First-principles data

Compound & Symmetry & experiment & Method & Result \\
\hline
Ga4Al2P5N & C2 & - & r2SCAN meta-GGA & ρ$_{calc}$ 3.772 g/cm³; mean NN distance 2.196 Å; unit cell dimension a 5.301 Å; unit-cell edge length b 15.73 Å; cell parameter along the c axis 5.297 Å; cell angle beta (conventional cell) 90.08 degrees \\
monoclinic ordered Ga$_{0.875}$Al$_{0.125}$Sb$_{0.125}$P$_{0.25}$As$_{0.625}$ & Pm & - & DFT (PBEsol) & ρ$_{calc}$ 4.901 g/cm³; mean NN distance 2.421 Å; unit cell dimension a 6.939 Å; unit-cell edge length b 4.006 Å; cell parameter along the c axis 13.29 Å; cell angle beta (conventional cell) 100.0 degrees \\
orthorhombic Mg$_{3}$InPt$_{4}$Zn$_{4}$ & Pmm2 & - & DFT (PBEsol) & ρ$_{calc}$ 10.59 g/cm³; mean NN distance 2.654 Å; unit cell dimension a 4.960 Å; unit-cell edge length b 5.466 Å; cell parameter along the c axis 7.111 Å; mean interatomic distance between magnesium and its 16 nearest neighbouring atoms 3.053 Å \\
orthorhombic yttrium sesquisulfide (Y$_{2}$S$_{3}$) & Pbcn & Y2S3 (δ, P21/m): density = 3.87 g/cm³ & DFT (PBEsol) & ρ$_{calc}$ 3.848 g/cm³; mean NN distance 2.685 Å; unit cell dimension a 9.806 Å; unit-cell edge length b 6.808 Å; cell parameter along the c axis 7.083 Å; mean interatomic distance between sulfur and its 4 nearest neighbouring atoms 2.725 Å \\
monoclinic InAl$_{2}$N$_{3}$ & Cm & - & DFT (PBEsol) & ρ$_{calc}$ 4.880 g/cm³; mean NN distance 1.931 Å; unit cell dimension a 11.98 Å; unit-cell edge length b 3.233 Å; cell parameter along the c axis 7.662 Å; cell angle beta (conventional cell) 104.7 degrees \\
In5AlAs5P & Pmm2 & - & r2SCAN meta-GGA & ρ$_{calc}$ 5.167 g/cm³; mean NN distance 2.561 Å; unit cell dimension a 4.235 Å; unit-cell edge length b 12.77 Å; cell parameter along the c axis 5.981 Å; mean interatomic distance between phosphorus and its 4 nearest neighbouring atoms 2.521 Å \\
monoclinic ordered PtSi$_{0.25}$Ge$_{0.75}$ & Pm & - & DFT (PBEsol) & ρ$_{calc}$ 13.43 g/cm³; mean NN distance 2.466 Å; unit cell dimension a 5.713 Å; unit-cell edge length b 3.669 Å; cell parameter along the c axis 6.054 Å; cell angle beta (conventional cell) 90.18 degrees \\
tetragonal NaLaHf$_{2}$O$_{6}$ & I-42m & - & DFT (PBE) & ρ$_{calc}$ 7.505 g/cm³; mean NN distance 2.183 Å; unit cell dimension a 5.715 Å; cell parameter along the c axis 8.330 Å; mean interatomic distance between hafnium and its 6 nearest neighbouring atoms 2.089 Å \\
CsKNO8I & I-4m2 & - & DFT (PBE) & ρ$_{calc}$ 3.074 g/cm³; unit cell dimension a 5.864 Å; cell parameter along the c axis 13.85 Å; mean interatomic distance between potassium and its 4 nearest neighbouring atoms 2.828 Å \\
tetragonal TaWMo$_{10}$ & I4/mmm & - & DFT (PBEsol) & ρ$_{calc}$ 11.79 g/cm³; mean NN distance 2.717 Å; unit cell dimension a 4.447 Å; cell parameter along the c axis 18.86 Å; mean interatomic distance between tungsten and its 8 nearest neighbouring atoms 2.738 Å; mean interatomic distance between tantalum and its 8 nearest neighbouring atoms 2.738 Å \\
tetragonal BaPbSr$_{2}$Sn$_{4}$O$_{12}$ & P4/mmm & - & DFT (PBEsol) & ρ$_{calc}$ 7.230 g/cm³; mean NN distance 2.205 Å; unit cell dimension a 5.776 Å; cell parameter along the c axis 8.170 Å; mean interatomic distance between barium and its 12 nearest neighbouring atoms 2.914 Å; mean interatomic distance between lead and its 12 nearest neighbouring atoms 2.909 Å \\
monoclinic ordered In$_{1.5}$Al$_{0.5}$O$_{3}$ & Cm & - & DFT (PBEsol) & ρ$_{calc}$ 6.098 g/cm³; mean NN distance 1.966 Å; unit cell dimension a 12.87 Å; unit-cell edge length b 3.302 Å; cell parameter along the c axis 6.025 Å; cell angle beta (conventional cell) 96.26 degrees \\